DFT results

TiPtNiZn [I-4m2, no. 119], under uniaxial strain of -2.25% in the [100] direction by WC → Fermi-surface average of v_F 1.595 10⁵ m/s
AgIn2Sb [Cm] by BEEF-vdW (remark: doubtful) → Fermi-surface average of v_F 7.391 10⁵ m/s
BaAgCuZn [R3m] by hybrid DFT (HSE06) (remark: doubtful) → Fermi-surface average of v_F 6.529 10⁵ m/s
NbCu2 [I4/mmm, no. 139] by DFT (r2SCAN) (remark: doubtful) → Fermi-surface average of v_F 5.191 10⁵ m/s
AuIn2 [P4/mmm, no. 123], using the PdIn2 cell parameters by r2SCAN-L (remark: doubtful) → Fermi-surface average of v_F 10.40 10⁵ m/s
Cu2AgZn [Pm, no. 6] by BEEF-vdW (remark: doubtful) → Fermi-surface average of v_F 9.856 10⁵ m/s
Rh2InSn [P4/mmm, no. 123] by DFT (LDA) (remark: doubtful) → Fermi-surface average of v_F 4.983 10⁵ m/s
BaY [P-3m1] by DFT (r2SCAN) (remark: doubtful) → Fermi-surface average of v_F 1.973 10⁵ m/s, (ρλ)_c 39.34 10⁻¹⁶ Ω m²
MgCd3 [I4/mmm] by hybrid DFT (HSE06) (remark: doubtful) → Fermi-surface average of v_F 13.79 10⁵ m/s
ZrPd2Mg [Fm-3m, no. 225] by hybrid DFT (HSE06) (remark: doubtful) → Fermi-surface average of v_F 6.700 10⁵ m/s
Ni2AuGa [P4/mmm, no. 123] by rSCAN → Fermi-surface average of v_F 2.344 10⁵ m/s
Ag2AuIn [R3m, no. 160], using the Ag2ZnIn cell parameters by PBEsol+D3 (remark: doubtful) → Fermi-surface average of v_F 10.18 10⁵ m/s
MgCdZn2 [I4/mmm] by SCAN (remark: doubtful) → Fermi-surface average of v_F 12.03 10⁵ m/s
AuPd2In [I4/mmm] by r2SCAN+D3(BJ)-ATM (remark: doubtful) → Fermi-surface average of v_F 10.35 10⁵ m/s
ordered HfIn0.5Ga0.5 [P4/mmm, no. 123] by DFT-PBEsol (remark: doubtful) → Fermi-surface average of v_F 4.262 10⁵ m/s
Au3Li [P4/mmm, no. 123] by r2SCAN+SOC (remark: doubtful) → Fermi-surface average of v_F 10.17 10⁵ m/s
Zr2RuZn [P4/mmm, no. 123] by hybrid DFT (HSE06) (remark: doubtful) → Fermi-surface average of v_F 4.049 10⁵ m/s
SrPd [R-3m] by r2SCAN+SOC (remark: doubtful) → Fermi-surface average of v_F 2.913 10⁵ m/s
CV2 [P-3m1, no. 164], under uniaxial strain of -2.4% in the [11-20] direction by DFT-PBEsol (remark: doubtful) → Fermi-surface average of v_F 2.189 10⁵ m/s
RuPtGa2 [P4/mmm] by DFT (LDA) (remark: doubtful) → Fermi-surface average of v_F 5.228 10⁵ m/s
Nb2TiNi [P4mm, no. 99] by HSEsol (remark: doubtful) → Fermi-surface average of v_F 2.757 10⁵ m/s
InAl2 [R-3m] by hybrid DFT (HSE06) (remark: doubtful) → Fermi-surface average of v_F 11.69 10⁵ m/s
MoAu2Cu [P4mm] by MS2 (remark: doubtful) → Fermi-surface average of v_F 4.034 10⁵ m/s
Ru3Ir [Pmm2, no. 25] by DFT (r2SCAN) (remark: doubtful) → Fermi-surface average of v_F 5.641 10⁵ m/s